DFT results

We ran r²SCAN on Ca2PdSnO6 in P21/c and found that its E<sub>form</sub> is -2.1 eV/atom.

We ran r²SCAN on Sn<sub>2</sub>AgPd<sub>8</sub> in Immm and found that its E<sub>form</sub> is -0.3 eV/atom.

We ran r²SCAN on Tl<sub>2</sub>CoPuCe<sub>6</sub> in Fm-3m and found that its E<sub>form</sub> is -0.3 eV/atom.

We ran r²SCAN on Ga<sub>2</sub>LaGe<sub>2</sub> in P-3m1 and found that its E<sub>form</sub> is -0.5 eV/atom.

When Ti<sub>4</sub>Sr<sub>3</sub>RaO<sub>12</sub> in P4/mmm is calculated with r²SCAN, the E<sub>form</sub> is -3.4 eV/atom.

When ZrRhSr<sub>2</sub>O<sub>6</sub> in Fm-3m is calculated with r²SCAN, the E<sub>form</sub> is -2.7 eV/atom.

When Sn<sub>2</sub>RuMg in Cmcm is calculated with r²SCAN, the E<sub>form</sub> is -0.2 eV/atom.

We ran r²SCAN on Pd<sub>3</sub>Ba<sub>2</sub> in Cmce and found that its E<sub>form</sub> is -0.6 eV/atom.